When a sheet of Sn2S3Se (Pmc21) (2 layers) is calculated with HSE03, the calculated minimum vertical band gap is 1.497 eV.
When the (010) surface of Ga-I (3.8 Å thick) is calculated with r2SCAN+D3(BJ) (remark: doubtful: it includes the strain energy of another functional's geometry), the specific surface energy is 0.91 J m-2. When Ga (Cmce) is measured, the mean surface energy is 0.77 J/m² (293 K).
When the (001) surface of Hg2P3Cl (C2/c) (11.2 Å thick) is calculated with PBE+D3, the IP is 5.12 eV.
We ran r²SCAN on a slab model of the (111) surface of TiCo3 (thickness of about 8 Å, with substitution of the outermost Co by Pt) and found that its work function Φ is 5.29 eV.